Task: estimate the r2SCAN result for a Zn interstitial (Zn<sub>i</sub>) in β-Si<sub>3</sub>N<sub>4</sub> (electrically neutral).
Answer: distance from Zn to N (the 3 nearest N) 2.56 Å and distance from Zn to Si (the 3 nearest Si) 2.71 Å